{"compound": "AlCuPt₂", "space_group": "No. 10", "method": "DFT-r2SCAN", "mean density of states in a window of roughly ±0.2 eV centred on EF [states/eV per atom]": 0.463, "average Fermi velocity [10⁵ m/s]": 5.371}
{"compound": "CrNiW", "space_group": "No. 74", "system": "-2% biaxial strain in the (010) plane", "method": "DFT-PBEsol", "mean density of states in a window of roughly ±0.2 eV centred on EF [states/eV per atom]": 1.090, "ΔE vs. the undeformed cell [meV per atom]": 14.59, "average in-plane stress (σxx + σyy)/2 (tensile > 0) [GPa]": -9.707}
{"compound": "CuFSeSr", "space_group": "No. 129", "method": "DFT-r2SCAN", "isotropic shear modulus μ (Hill approximation) [GPa]": 21.07, "Hill-averaged Young's modulus [GPa]": 57.24, "elastic stiffness coefficient c11 [GPa]": 131.7, "elastic stiffness coefficient c12 [GPa]": 30.26, "elastic stiffness coefficient c13 [GPa]": 49.98}
{"compound": "Mo2AsP", "space_group": "Pmm2", "method": "PBEsol+DMFT", "maximum PM-phase persistent d-shell moment [Bohr magnetons]": 0.097, "highest instantaneous on-site magnetic moment of the d electrons [Bohr magnetons]": 1.750, "ratio of the quasiparticle effective mass to the band mass": 1.120}
{"compound": "BeS₅Zn₄", "space_group": "No. 160", "method": "PET-OMat-S (machine-learned potential)", "elastic stiffness coefficient c44 [GPa]": 33.03, "Poisson's ratio (Voigt–Reuss–Hill average)": 0.285, "polycrystalline P-wave velocity [km s⁻¹]": 5.716, "polycrystalline shear wave velocity [km s⁻¹]": 3.135, "Debye temperature ΘD from the average sound velocity [K]": 389.6}
{"compound": "CrCu5", "space_group": "Cmmm", "system": "on the lattice of CrNi5", "method": "DFT-PBEsol", "magnetic moment [μ_B/atom]": 0.6}
{"compound": "Cd3HgSeS3", "space_group": "Imm2", "method": "Stillinger-Weber (force field)", "isotropic shear modulus μ (Hill approximation) [GPa]": 34.25, "Hill-averaged Young's modulus [GPa]": 86.38, "frequency of the highest optical mode at Γ in the computed cell [cm-1]": 367.6, "E − E(Amm2 ordering) [meV per atom]": -2.352, "Poisson's ratio (Voigt–Reuss–Hill average)": 0.261, "polycrystalline P-wave velocity [km s⁻¹]": 4.281}
{"compound": "ordered Hg₀.₅Zn₀.₅S", "space_group": "No. 160", "method": "PBEsol+D3(BJ)", "effective mass of electrons [m0]": 0.07}
{"compound": "Zr2HgAl", "space_group": "Amm2", "method": "LAK", "remark": "doubtful: it includes the strain energy of another functional's geometry", "formation energy from the elements [eV/atom]": -0.2}
{"compound": "Zn2GaMg", "space_group": "Pmma", "method": "optB88-vdW", "computed band gap Eg [eV]": 0.0}
{"compound": "TaPt6Ga", "space_group": "P4/mmm", "method": "DFT-r2SCAN", "lattice constant a [Å]": 3.954, "cell length c [Å]": 7.866, "volumetric mass density [g cm⁻³]": 19.19, "mean nearest-neighbor separation [Å]": 2.773}
{"compound": "MoPt₃", "space_group": "No. 221", "method": "DFT-r2SCAN", "atomic volume [Å^3/atom]": 15}